DFT results

[DFT-r2SCAN] tetragonal Ag2CuIn (space group I-4m2): electrons per atom (filled shells, In 5p) = 2.7, band centre from the Fermi level (filled shells, In 5p) = -3.40 eV